First-principles data

Task: estimate the r2SCAN result for rhombohedral Al1 F6 K1 Li2 [R-3, rhombohedral].
Answer: mean atomic volume 13.0 Å³/atom

Q: What does r2SCAN+U+rVV10 give for trigonal Cl6 Re1 V1 [P31m, trigonal]?
A: The mean atomic volume is 23.9 Å³/atom.